First-principles data

trigonal In$_{3}$AlNAs$_{3}$ (space group P3m1)
functional: SCAN
calculated band-gap energy: 0.0 eV

tetragonal Mg$_{3}$BN$_{3}$ (magnesium boron nitride) (space group P4/mmm), under uniaxial strain of +1% in the [001] direction
functional: HSE06
calculated band-gap energy: 1.4 eV

rhombohedral CdFeC$_{2}$O$_{6}$ (space group R$\bar{3}$), spin-restricted
functional: WC
calculated band-gap energy: 0.8 eV

AsTe (space group C2/c), at 3 GPa
functional: HSE06+D3(BJ)
calculated band-gap energy: 0.0 eV

tetragonal IrNi$_{6}$Ag (space group P4/mmm)
functional: HSE06
calculated band-gap energy: 0.0 eV

trigonal MgIr$_{2}$Sn$_{2}$ (space group P$\bar{3}$m1)
functional: WC
calculated band-gap energy: 0.0 eV

orthorhombic NaCuSe (space group Cmme)
functional: WC
calculated band-gap energy: 1.7 eV

trigonal PtNi$_{2}$ (space group P$\bar{3}$m1)
functional: PBEsol+DMFT
calculated band-gap energy: 0.0 eV

IrGa4Al (space group I4/mcm), -3.6% biaxial strain in the (001) plane, other dimensions held
functional: HSE06
calculated band-gap energy: 0.0 eV

tetragonal NbCo$_{3}$Si$_{2}$ (space group P4/mmm), lattice parameters set to NbCo$_{3}$Ge$_{2}$ values
functional: GAM
calculated band-gap energy: 0.0 eV

hexagonal SnZnTe$_{2}$ (space group P6$_{3}$mc)
functional: evGW0@r2SCAN
calculated band-gap energy: 0.6 eV

rhombohedral PtPdSi$_{4}$ (space group R$\bar{3}$m)
functional: optB88-vdW
calculated band-gap energy: 0.0 eV

orthorhombic AgTiSnS$_{4}$ (space group Imma)
functional: HSE06
calculated band-gap energy: 0.0 eV

CoSi2 (space group C2/m), on the lattice of CoGe2
functional: HSE06
calculated band-gap energy: 0.0 eV

cubic NbNi$_{5}$ (space group F$\bar{4}$3m), pressure: 3 GPa
functional: PBEsol
calculated band-gap energy: 0.0 eV

orthorhombic CBr$_{2}$Se$_{4}$ (space group Pna2$_{1}$)
functional: LDA
calculated band-gap energy: 1.1 eV